the reaction Ru(tmm)(CO)3* → Ru(tmm)(CO)2* + CO* on Ru(10-11) (tmm: trimethylenemethane) was studied in harmonic transition-state theory on r2SCAN+rVV10//rev-vdW-DF2 (remark: the same calculation in rev-vdW-DF2 missed its lab check on barriers; the saddle is mainly another motion than the bond's breaking), where its log10 of the rate constant of the forward reaction in s⁻¹ at 200 °C equals 10.6, its log10 of the rate constant of the forward reaction in s⁻¹ at 300 °C equals 11.0, its log10 of the rate constant of the forward reaction in s⁻¹ at 400 °C equals 11.3, its log₁₀(k_−1/s⁻¹), reverse step, per site with θ = 1 for each reacting adsorbate, T = 300 °C equals 2.6 and its base-10 logarithm of the reactive sticking coefficient at 300 °C equals 0.0.